First-principles data

non-crystalline HfO<sub>2</sub> with 6.7 surface OH groups per square nanometer, Hf(NO3)4 adsorbed on a full inhibitor layer of (dimethylamino)trimethylsilane (bound by SiMe3(NMe2) + H* → SiC3H9* + C2H7N; 2.5 per nm²), less one molecule per cell,, in-plane cell area 1.19 nm², pressure of the gas 10 Pa
functional: transition-state theory on ωB97M-V//r2SCAN+rVV10
remark: not checked against measurements; one patch of a glass that a learned potential made; with estimated vibrations
log10 θ<sub>mol</sub>,eq (fractional, non-reactive) at 250 °C: 0.0

hydroxylated α-cristobalite SiO<sub>2</sub>(101) (4.9 single silanols/nm²), tricarbonyl(trimethylenemethane)ruthenium adsorbed, in-plane cell area 1.63 nm², pressure of the gas 10 Pa
functional: transition-state theory on ωB97M-V//r2SCAN+rVV10
remark: not checked against measurements
log10 θ<sub>mol</sub>,eq (fractional, non-reactive) at 250 °C: -7.9

bare W(110), HfCl4 adsorbed on a full inhibitor layer of pinacolborane (bound by HBpin → BC6H12O2* + ½ H2; 2.7 per nm²), less one molecule per cell,, 1.48 nm² cell, gas at 10 Pa
functional: transition-state theory on rev-vdW-DF2//r2SCAN+rVV10
remark: not checked against measurements; the inhibitors move aside, over an unknown barrier; with estimated vibrations
log10 θ<sub>mol</sub>,eq (fractional, non-reactive) at 250 °C: 0.0

bare TiN(100) slab, tricarbonyl(cycloheptatriene)molybdenum adsorbed on a full inhibitor layer of aniline (bound by aniline → C6H6N* + ½ H2; 4.5 per nm²), in-plane cell area 1.78 nm², pressure of the gas 10 Pa
functional: transition-state theory on r2SCAN+rVV10
remark: not checked against measurements; with estimated vibrations
log10 θ<sub>mol</sub>,eq (fractional, non-reactive) at 250 °C: -9.9